formula, space group, functional, result
monoclinic Mg2CuAgAs2, Pm, r2SCAN, worst-axis ρ0λ 621 ×10⁻¹⁶ Ω m²
hexagonal CaSc2Ga6, P6/mmm, r2SCAN, worst-axis ρ0λ 17.6 ×10⁻¹⁶ Ω m²
monoclinic Ba2PdAu, P21/m, r2SCAN, worst-axis ρ0λ 26.0 ×10⁻¹⁶ Ω m²
BaPd12Si6, R-3m, r2SCAN, worst-axis ρ0λ 21.3 ×10⁻¹⁶ Ω m²
BaCa3Mg2, P4/mmm, r2SCAN, worst-axis ρ0λ 38.9 ×10⁻¹⁶ Ω m²
Rh3Sb, P63/mmc, r2SCAN, worst-axis ρ0λ 15.0 ×10⁻¹⁶ Ω m²
tetragonal Mg2ZrRh, I4/mmm, r2SCAN, worst-axis ρ0λ 20.3 ×10⁻¹⁶ Ω m²
MgIn4Ga, C2/m, r2SCAN, worst-axis ρ0λ 9.81 ×10⁻¹⁶ Ω m²
TiRuAs, P-62m, r2SCAN, worst-axis ρ0λ 31.6 ×10⁻¹⁶ Ω m²
Y2Nb2C3, C2/m, r2SCAN, worst-axis ρ0λ 45.3 ×10⁻¹⁶ Ω m²
rhombohedral SrRh(BO3)2, R-3, r2SCAN, worst-axis ρ0λ 219 ×10⁻¹⁶ Ω m²; current spin polarization -100 %
monoclinic Y4BiAs2Te, P2/m, r2SCAN+rVV10, worst-axis ρ0λ 32.3 ×10⁻¹⁶ Ω m²
monoclinic La3PTe2, C2/c, r2SCAN+rVV10, worst-axis ρ0λ 31.9 ×10⁻¹⁶ Ω m²
orthorhombic YMoSi, Pnma, r2SCAN, worst-axis ρ0λ 34.9 ×10⁻¹⁶ Ω m²
orthorhombic SrRuGa4, Pmma, r2SCAN, worst-axis ρ0λ 42.5 ×10⁻¹⁶ Ω m²
rhombohedral Sc8P3Te3Se, R-3m, r2SCAN, worst-axis ρ0λ 75.3 ×10⁻¹⁶ Ω m²
rhombohedral La2Pd6Ga, R-3m, r2SCAN, worst-axis ρ0λ 25.5 ×10⁻¹⁶ Ω m²
orthorhombic Hf5ZrIn6, Immm, r2SCAN, worst-axis ρ0λ 16.8 ×10⁻¹⁶ Ω m²
tetragonal Ca2HfPt7As3, I-4m2, r2SCAN, worst-axis ρ0λ 44.8 ×10⁻¹⁶ Ω m²
monoclinic La5Sn, C2/m, r2SCAN, worst-axis ρ0λ 19.3 ×10⁻¹⁶ Ω m²
tetragonal Ni7InGe2, I4/mmm, r2SCAN, worst-axis ρ0λ 18.6 ×10⁻¹⁶ Ω m²
Ag3In2Sn, Cmcm, r2SCAN, worst-axis ρ0λ 14.4 ×10⁻¹⁶ Ω m²
orthorhombic CoSn4, Fdd2, r2SCAN, worst-axis ρ0λ 26.2 ×10⁻¹⁶ Ω m²
Y2ZrZn, P4/mmm, r2SCAN, worst-axis ρ0λ 39.8 ×10⁻¹⁶ Ω m²
monoclinic IrPdSb, P21/m, r2SCAN, worst-axis ρ0λ 33.6 ×10⁻¹⁶ Ω m²
orthorhombic MgAuIn2, Cmcm, r2SCAN, worst-axis ρ0λ 18.3 ×10⁻¹⁶ Ω m²
La6Si2Bi, Immm, r2SCAN, worst-axis ρ0λ 45.8 ×10⁻¹⁶ Ω m²; current spin polarization 28 %
orthorhombic YTaN2, Pnma, r2SCAN, worst-axis ρ0λ 100 ×10⁻¹⁶ Ω m²
monoclinic TaPdAu4, C2/m, r2SCAN, worst-axis ρ0λ 21.3 ×10⁻¹⁶ Ω m²
Sc3Ni2RhSn3, P-62m, r2SCAN, worst-axis ρ0λ 106 ×10⁻¹⁶ Ω m²
TiV3C, Pnma, r2SCAN, worst-axis ρ0λ 47.2 ×10⁻¹⁶ Ω m²
orthorhombic ScV2Ru5B2, Cmmm, r2SCAN, worst-axis ρ0λ 38.4 ×10⁻¹⁶ Ω m²